## orthorhombic ZrPbO3, Ru incorporated on the Zr sublattice
r2SCAN meta-GGA results
distance from the Ru atom to its nearest neighbour, O (charge -2): 2.12 Å
displacement of the Ru atom from the lattice site (charge -2): 0.07 Å